r²SCAN+D3(BJ)-ATM predicts that hexagonal ScLuY₂O₆ in P6̄m2, No. 187 has an average electron effective mass of 0.93 m₀. GAM gives tetragonal NiAsO₄ in I4₁md, No. 109 a total magnetic moment per atom of 0.17 μ_B/atom. DFT-PBEsol predicts that a neutral titanium vacancy (site 2 of 2) in triclinic MoTi₄Zr₂N₇ in P1̄, No. 2 (42-atom cell, chemical potentials of the pure elements) has an energy of formation of 3.03 eV. HISS predicts that the (100) surface of Tl2MnSnTe4 in I-42m (4.2 Å film) (remark: not the ground state; doubtful: it includes the strain energy of another functional's geometry) has a surface energy γ of 0.18 J/m^2. DFT-r2SCAN predicts that monoclinic Hg₄BeTe₅ in Cm, No. 8 has an average volume per atom of 32.5 Å3/atom. DFT-r2SCAN predicts that neutral antisite cobalt on the platinum sublattice in hexagonal PtCo₃Sc₂ in P6₃/mmc, No. 194 (36-atom cell, chemical potentials of the pure elements) (remark: doubtful: it includes the strain energy of another functional's geometry) has an energy of formation of 1.56 eV. DFT-PBEsol gives monoclinic Sn₂SrCs₂S₄ in C2/m, No. 12 a formation energy of -1.15 eV/atom. HSE06+D3(BJ) predicts that a two-dimensional crystal of monoclinic Ti₂TaHfSe₈ in Cm, No. 8 (2L) has a work function φ of 5.10 eV. HSE12s predicts that yttrium replacing bismuth (site 1 of 2) in rhombohedral barium bismuth oxide (1 in every 6 substituted) has a calculated largest eigenvalue gap in the neighborhood of the Fermi level of 1.425 eV and a calculated HOMO-LUMO energy gap ΔEHL of 1.425 eV. DFT-PBEsol predicts that trigonal Ag₇Au₂ in P3̄1m, No. 162 has a near-Fermi-level density of states (DOS, window half-width ≈ 0.4 eV) of 0.249 states/eV per atom. DFT-HSE06 gives the (110) surface of cubic AlIrTcTa in F4̄3m, No. 216 (film thickness 6.5 Å) (remark: doubtful: it includes the strain energy of another functional's geometry) a surface energy γ of 3.14 J/m^2. DFT-PBEsol gives the (110) surface of tetragonal Cd₂OTe in I4̄2d, No. 122 (film thickness 4.1 Å) a valence band maximum below the vacuum level of 5.72 eV. MS-B86bl predicts that the (010) surface of orthorhombic SnCu₂Te₃ in Imm2, No. 44 (film thickness 19.3 Å) (remark: doubtful: it includes the strain energy of another functional's geometry) has a surface energy γ of 0.20 J/m^2. HISS+SOC predicts that WAl12 in Im-3 has a near-Fermi-level density of states (DOS, window half-width ≈ 0.4 eV) of 0.257 states/eV per atom. PET-OMAD-S (machine-learned potential) predicts that tetragonal AuRb₂Br₄ in P4/mmm, No. 123 has a bulk modulus B of 11 GPa. DFT-HSE06 predicts that the (112̄0) surface of rhombohedral Nb₂Zr₂CN₃ in R3m, No. 160 (film thickness 4.8 Å) has a work function φ of 3.25 eV. PET-OMat-S (machine-learned potential) predicts that orthorhombic Bi₂V₃Hf in Cmcm, No. 63 (remark: doubtful: the cell and its end members may not have kept one structure) has a ΔE_mix vs. I4/mmm V₂Bi and I4/mmm Hf₂Bi of -6.167 meV per atom. HSEsol predicts that the (110) surface of tetragonal Ni₂PdPtFe₆ in P4mm, No. 99 (film thickness 3.7 Å) has a near-Fermi-level density of states (DOS, window half-width ≈ 0.2 eV) of 0.303 states/eV per atom, a spin polarisation near the Fermi level of -28.98 % and a maximum local spin moment of 3.549 μ_B. DFT-HSE06 gives the (100) surface of orthorhombic Ga₄Sr₃ in Immm, No. 71 (film thickness 10.7 Å) a work function φ of 3.02 eV. DFT-PBEsol gives tetragonal RuYSb₂ in P4/nmm, No. 129 an average volume per atom of 22.2 Å3/atom. DFT-PBEsol gives the (110) surface of NbMoPt4 in Pmmm (6.8 Å film) a near-Fermi-level density of states (DOS, window half-width ≈ 0.2 eV) of 0.754 states/eV per atom. r²SCAN+rVV10 predicts that the (001) surface of tetragonal ordered Cd₀.₈Hg₀.₂O in I4/m, No. 87 (film thickness 9.4 Å) has a work function φ of 5.08 eV. optPBE-vdW gives Ge substituting for Si (next to 4 Si, 7 Ti and 1 V) in Ti7VSi8 in Pmmm (1 in 16) a near-Fermi-level density of states (DOS, window half-width ≈ 0.4 eV) of 0.647 states/eV per atom. DFT-r2SCAN gives antimony replacing sulfur (site 3 of 3) in orthorhombic ordered W₀.₅Mo₀.₅S₁.₅Se₀.₅ in Pmc2₁, No. 26 (1 in every 12 substituted) (remark: doubtful: the moment doesn't fit the electron count, so bands are partly filled on this k-mesh) a M_tot per cell of 0.885 μ_B and a maximum local spin moment of 0.153 μ_B. DFT-PBEsol gives orthorhombic Al₁₂W₃Ta in Immm, No. 71 a formation energy of -0.16 eV/atom. DFT-r2SCAN gives cubic Fe₂MnGe in F4̄3m, No. 216 (remark: doubtful) a bulk modulus B of 134 GPa. DFT-PBEsol gives a neutral phosphorus vacancy (next to 4 Ga) in trigonal ordered Ga₂.₅Al₀.₅N₂P in P3, No. 143 (36-atom cell, chemical potentials of the pure elements) an energy of formation of 2.20 eV. DFT-HSE06 predicts that manganese replacing germanium (site 1 of 2) in trigonal Pd₂Ge in P31m, No. 157 (1 in every 9 substituted) has a substitutional energy of 1.28 eV. DFT-r2SCAN predicts that orthorhombic Cu₃RuNi₂Co in Imm2, No. 44 has a total magnetic moment per atom of 0.53 μ_B/atom. optB88-vdW gives Li substituting for Ru in Ru2Al3 in I4/mmm (1 in 18) a near-Fermi-level density of states (DOS, window half-width ≈ 0.4 eV) of 0.307 states/eV per atom. PBEsol+SOC gives bismuth replacing silicon in cubic Fe₂ZrSi in Fm3̄m, No. 225 (1 in every 8 substituted) (remark: doubtful) a M_tot per cell of 0.252 μ_B and a maximum local spin moment of 0.027 μ_B. DFT-r2SCAN gives Fe substituting for Ni in Mg3NiO4 in Pm-3m (1 in 8) (remark: doubtful: the run may have ended in a false, metastable or unconverged electronic or spin state) a calculated largest eigenvalue gap in the neighborhood of the Fermi level of 2.182 eV and a calculated HOMO-LUMO energy gap ΔEHL of 0.000 eV.